First-principles data

r2SCAN+SOC gives V₂MoGe₂ in P4/mbm (+2% biaxial strain in the (110) plane, other dimensions held) a density of states within about 0.2 eV of the Fermi level of 0.838 states/eV per atom.

AM05 predicts that BaPdAs in P-6m2 (remark: doubtful: the average over energy may be far from the value at the Fermi level itself, and can even change the other way) has a density of states within about 0.2 eV of the Fermi level of 0.665 states/eV per atom.

WC predicts that Fe3Te4 in C2/m (remark: not the ground state) has a density of states within about 0.2 eV of the Fermi level of 0.795 states/eV per atom, a spin polarisation near the Fermi level of -7.87 % and a largest spin moment on one atom of 2.004 μB.

LAK gives Sc2SbO2 in I4/mmm a density of states within about 0.2 eV of the Fermi level of 0.112 states/eV per atom.

PBEsol gives Zr₄Ir₂Co in R3̄m (-2% biaxial strain in the (0001) plane) a density of states within about 0.2 eV of the Fermi level of 0.719 states/eV per atom, a spin polarisation near the Fermi level of 19.52 %, a largest spin moment on one atom of 0.823 μB, an energy relative to the unstrained cell of 6.823 meV/atom and a mean in-plane stress, positive in tension of -2.684 GPa.

LDA predicts that Ni₃Te₄ in C2/m (on the lattice of Sn3Te4) has a density of states within about 0.2 eV of the Fermi level of 0.746 states/eV per atom.

r2SCAN+rVV10 predicts that In₂Cu₃ in R3̄m has a density of states within about 0.2 eV of the Fermi level of 0.346 states/eV per atom.

LAK predicts that Nb₃CoNi₂Si₃ in P3m1 (remark: doubtful: the average over energy may be far from the value at the Fermi level itself, and can even change the other way) has a density of states within about 0.2 eV of the Fermi level of 0.459 states/eV per atom.